Compound & Symmetry & Functional & Result \\
\hline
wurtzite ZnS & P63mc & r2SCAN & unsigned quadrupole coupling constant (QCC) of S 0.497 MHz; highest ν$_{NQR}$(S) 0.249 MHz \\
Rh$_{6}$SrSbAs$_{3}$ & P$\bar{6}$m2, no. 187 & r2SCAN & unsigned quadrupole coupling constant (QCC) of Sb 25.3 MHz; highest ν$_{NQR}$(Sb) 7.58 MHz; zz component of the As electric-field-gradient tensor in its principal axis system -5.06 ×10²¹ V/m²; asymmetry parameter η of the As EFG tensor 0.75; unsigned quadrupole coupling constant (QCC) of As 38.0 MHz; highest ν$_{NQR}$(As) 20.7 MHz \\